Calculated properties

HfO8Ti2Zr in No. 6, biaxial ε∥ = +1.6%, (001) plane; SevenNet-l3i5 (machine-learned potential); energy relative to the unstrained cell 2.803 meV/atom; mean in-plane stress, positive in tension 1.473 GPa
Cd2MgSTe2 in No. 44, biaxial ε∥ = +1%, (100) plane; PET-OMat-S (machine-learned potential); volume 32.1 Å³/atom
CsCl-type AgLi in No. 221; GGA-PBEsol; mean distance to the nearest neighbour 2.688 Å; lattice constant a 3.104 Å; mean distance from the Li site to its 8 nearest neighbours 2.688 Å [expt.: a = 3.17 Å (β, CsCl type, 298 K)]
SSe5Te2Ti4 in No. 6; PBE+D3(BJ); density of states within about 0.4 eV of the Fermi level 0.594 states/eV per atom
Co2Cu3Ni3 in No. 115; EAM (force field); elastic constant C44 107.5 GPa; Poisson's ratio (Hill average) 0.303; longitudinal speed of sound in a polycrystal 5.343 km/s; transverse speed of sound in a polycrystal 2.842 km/s; elastic Debye temperature 421.7 K
NbSi2C3 in P3m1, -2.4% biaxial strain in the (11-20) plane; PET-OMat-S (machine-learned potential); energy relative to the unstrained cell 18.42 meV/atom; mean in-plane stress, positive in tension -10.56 GPa
Ni4O9Sb2 in No. 4; PBE+U; volume 13.4 Å³/atom
PdTe2, sheet; GGA-PBEsol; mean in-plane Young's modulus of the sheet 36.82 N/m